DFT results

r2SCAN predicts that Ca2Ga2SiO6(OH)2 in I-42m has a hole mass (in the ab plane) of 9.2 m_e and a hole mass (along c) of 49 m_e.
r2SCAN predicts that InTi4S8 in F-43m has a net moment of 0.00 μB per atom.
r2SCAN predicts that RhKO2 in R-3m, no. 166 has an energy of formation of -1.28 eV per atom.
r2SCAN gives ordered RhSn0.75Ge0.25 in Pm, no. 6 an elastic constant (C44) of 39.7 GPa, an elastic constant (C55) of 81.5 GPa, an elastic constant (C66) of 98.5 GPa, an elastic constant (C15) of -4.4 GPa, an elastic constant (C25) of -1.6 GPa and an elastic constant (C35) of 3.4 GPa.
r2SCAN gives ordered Ta2.5Nb2.5Ir in C2/m, no. 12 a volume of 17.2 Å³ per atom.
r2SCAN gives La2SF4 in R-3m, no. 166 a hole mass (in the ab plane) of 1.3 m_e.
r²SCAN+U predicts that BaFe2P2O8 in P3_121, no. 152 has a field gradient Vzz (P) of 0.70 ×10²¹ V/m² and a field gradient's asymmetry (P) of 0.31.
r²SCAN+U gives Mn2Pd3O8 in C2/m a hole mass (at 5° from the normal to the bc plane) of 2.2 m_e, a hole mass (along b) of 9.1 m_e and a hole mass (at 5° from c) of 15 m_e.
r²SCAN shifted to the HSE06 gap predicts that CaMn2Bi2 in P21/m has a refractive index at long wavelengths of 4.09, an electronic permittivity of 16.8, a refractive index at 589 nm of 4.01, a birefringence at long wavelengths of 0.357, a birefringence at 589 nm of 0.467 and an onset of direct absorption at 1 per μm of 0.63 eV.
r2SCAN gives MnNiIr2 in P4/mmm a volume of 12.9 Å³ per atom.
r2SCAN gives SnAu4Sb2 in C2/c, no. 15 a states at the Fermi level of 0.32 per eV per atom.
r2SCAN gives CuNaF5 in C2/c, no. 15 a volume of 13.0 Å³ per atom.